r2SCAN+rVV10 predicts that B2 USb has a U spin moment magnitude (with SOC) of 2.55 μB, a Sb spin moment magnitude (with SOC) of 0.21 μB and a spin contribution to the total magnetic moment with SOC of 2.93 μB per formula unit.